cubic Ba₂CdH₆ (barium cadmium hydride) (space group Fm3̄m, cubic) by r2SCAN → computed VBM–CBM gap 2.1 eV
orthorhombic ZrTiGe₂O₈ (space group Immm, orthorhombic), 5 GPa by SCAN0 → average volume per atom 10 Å³ per atom
NbWAsP (space group Imm2) by HSE06 → computed VBM–CBM gap 0.0 eV
orthorhombic Hf₂TiFe₆Sn₃ intermetallic (space group Immm, orthorhombic) by HSE06 → ΔH_mix relative to TiFe₂Sn (Fm3̄m) and HfFe₂Sn (Fm3̄m) 8.844 meV/atom
orthorhombic TaTi₃Si₄ (tantalum titanium silicide) (space group Pmm2, orthorhombic) by PET-OMat-S (machine-learned potential) → softest optical mode frequency at q = 0 (negative if unstable) 101.7 cm^-1
cubic TiTaW₂ intermetallic (space group F4̄3m, cubic) by PET-OMAD-S (machine-learned potential) → longitudinal sound speed in the polycrystalline material 4.195 km/s, isotropic aggregate VS 1.745 km/s, elastic Debye temperature θD 232.9 K
rhombohedral RuAuF₆ (ruthenium gold fluoride) (space group R3̄, rhombohedral) by HSE06 (remark: not the ground state) → maximum site-projected spin moment 1.880 μ_B
cubic ScAgCuIn intermetallic (space group F4̄3m, cubic), (001) biaxial strain, ε∥ = +2%, ε⊥ = 0 by PBEsol (remark: without LO-TO splitting) → top zone-centre optical mode 202 cm^-1
WC-type molybdenum mononitride, applied [11̄00]–[112̄0] shear of +1.5% by PBEsol+DMFT → max. long-lived d moment (PM state) 0.083 μ_B, maximum instantaneous local moment of a d shell 1.697 μ_B, m*/m_band 1.112
Y2O3 (space group Pbcn), at 20 GPa by DD-r2SCANH → computed VBM–CBM gap 7.2 eV [experimental value: Y2O3 (Ia-3) at ambient pressure: band gap = 5.6 eV (approximate)]
orthorhombic Mg₂CdZnTe₄ (magnesium cadmium zinc telluride) (space group Amm2, orthorhombic) by r2SCAN+rVV10 → average volume per atom 32 Å³ per atom
AuPd2 (space group Immm) by TM → average volume per atom 15 Å³ per atom
cubic Ba₂IrZnO₆ (barium iridium zinc oxide) (space group Fm3̄m, cubic) by AM05+U (remark: not the ground state) → magnetic moment 0.2 μB per atom
cubic SbRh₃ (space group Pm3̄m, cubic), ε_biax = -1.2% in the (001) plane by SCAN → near-Fermi-level density of states (DOS, window half-width ≈ 0.2 eV) 0.434 states/eV per atom, average Fermi velocity 3.829 10⁵ m/s, ΔE vs. the undeformed cell 7.302 meV/atom, average of the two in-plane principal stresses (tension taken as positive) -4.625 GPa
trigonal CdZn₃S₃Te (space group P3m1, trigonal) by DD-RSH-CAM → computed direct gap Eg,dir 1.562 eV
orthorhombic ScGaAl₂N₄ (scandium gallium aluminum nitride) (space group Cmmm, orthorhombic) by HSE06 → softest optical mode frequency at q = 0 (negative if unstable) 186.6 cm^-1